First-principles data

* CrSBr, 2D slab, -2.4% in-plane uniaxial strain perpendicular to the shortest lattice vector: DFT (PBE) electron affinity (EA) 5.25 eV
* Bi6SSe4Te4, 2D slab: PBEsol0 (remark: doubtful) electron affinity (EA) 4.62 eV
* ordered W0.5Mo0.5S2, 2D slab, in-plane strain: +0.75%, biaxial: DFT (PBEsol) electron affinity (EA) 4.16 eV
* BN, sheet: DFT (PBEsol) electron affinity (EA) 1.25 eV